Calculated properties

| Formula | Space group | Case | Method | Remark | Result |
|---|---|---|---|---|---|
| MnIn$_{4}$CuSe$_{8}$ | R3m, No. 160 | - | PET-OMat-S (machine-learned potential) | without LO-TO splitting | ω$_{max}$(Γ) 204 cm^-1 |
| OsCdCl$_{6}$ | R$\bar{3}$, No. 148 | - | SevenNet-0 (machine-learned potential) | - | V/N 24.3 Å3/atom |
| gallium vanadate (GaVO$_{4}$) | Pnc2, No. 30 | - | DFT-r2SCAN | - | enthalpy of formation -2.32 eV/atom |
| C$_{10}$H$_{4}$O$_{2}$S$_{4}$ | P$\bar{1}$, No. 2 | - | DFT (LDA) | doubtful | hole eff. mass (directional harmonic avg.) 3.553 m_0 |
| RuCaSr$_{2}$O$_{6}$ | I4/m, No. 87 | -0.8% isotropic strain within the (001) plane | DFT-PBEsol | - | V/N 13.2 Å3/atom |
| Nb7Ni | R-3m | +1% uniaxial strain along [11-20], other dimensions held | DFT-HSE06 | - | calculated E$_{gap}$ 0.00 eV |
| Cu$_{3}$As$_{2}$O$_{8}$ | P$\bar{1}$, No. 2 | uniaxially strained by -1.5% along [100] | DFT-PBEsol | not the ground state | electronic DOS in a window of about ±0.4 eV centered on the Fermi energy 0.271 states/eV per atom; electron spin polarization in an energy window around E$_{F}$ 12.11 %; maximum spin magnetic moment on a single atom 0.528 Bohr magnetons; strain energy 0.660 meV/atom; applied uniaxial stress (σ > 0 for tension) -1.113 GPa |
| SnCo$_{3}$Mn$_{2}$ | P$\bar{3}$m1, No. 164 | in the unit cell of Mn$_{2}$Co$_{3}$Ge | WC | - | magnetic moment 1.50 μ_B/atom |
| HfVNi4Si4 | Cmmm | - | DFT-HSE06 | - | electronic DOS in a window of about ±0.2 eV centered on the Fermi energy 0.260 states/eV per atom |
| W$_{3}$TaSe$_{8}$ | P$\bar{6}$m2, No. 187 | (0001) in-plane biaxial strain of +1.6%, no out-of-plane cell relaxation | DFT-r2SCAN | - | electronic DOS in a window of about ±0.4 eV centered on the Fermi energy 0.200 states/eV per atom |
| selenium(IV) oxide (SeO$_{2}$) | Pmc2$_{1}$, No. 26 | - | DSH | - | calculated E$_{gap}$ 6.48 eV |
| Sn$_{8}$IrPdLa$_{4}$ | Cm, No. 8 | - | BEEF-vdW | - | electronic DOS in a window of about ±0.4 eV centered on the Fermi energy 0.529 states/eV per atom |